DFT results

With mBJ, we obtain for Si3Ge2C3 in Cmm2 (-1.5% biaxial strain in the (001) plane) (remark: doubtful: so small a gap may close between the k-points) a calculated band gap of 0.03 eV. With DFT (PBEsol), we obtain for Ru5Ni2Pt in Pm (at 6 GPa) a mean atomic volume of 12.6 A^3/atom. Calculations on Ga5NP2As2 in R3m with PET-MAD-S 1.6 (machine-learned potential) yield a mean atomic volume of 19.3 A^3/atom. With DFT (r2SCAN), we obtain for NaHgSc2Te4 in P4/mmm (remark: without LO-TO splitting) a top zone-centre optical mode of 215 1/cm.